DFT results

r²SCAN gives a neutral indium monovacancy (VIn) (next to 1 As and 3 Sb) in ordered In0.5Al0.5As0.5Sb0.5 in R3m (relative to the pure elements, supercell of 32 atoms) (remark: doubtful) a defect formation enthalpy ΔH_f of 2.11 eV.